DFT results

r2SCAN predicts that BiBr3 in C2/m has a r2SCAN-calculated ε_inf of 4.59. r2SCAN gives LiSi11BO24 in C2, monoclinic a r2SCAN-calculated ε_inf of 2.42.